[one-shot HSE06 on r²SCAN+rVV10 orbitals and geometries] unsupported (101) nanosheet comprising 6 cationic layers of t-ZrO2 (P42/nmc), Miller indices on a 3.6 × 3.6 × 5.2 Å lattice, bare, 1 Hf dopant(s) on Zr sites per 45 Å², dopants in the first cation plane (remark: the same calculation in r2SCAN+rVV10 missed its lab check): segregation energy from the film's middle (negative if favorable) = 0.078 eV per Hf